Simulation summary

r2SCAN+rVV10 gives K2Ba3Ag18 (R-3m) a volume of 23.8 Å³ per atom. r2SCAN+rVV10 predicts that Na2BaO6S (Cmc21, No. 36) has a volume of 14.0 Å³ per atom. r²SCAN predicts that Ti3Be2N4 (R-3m, No. 166) has a volume of 8.5 Å³ per atom. r2SCAN+rVV10 gives Zn6HgO7 (C2, No. 5) a volume of 12.3 Å³ per atom.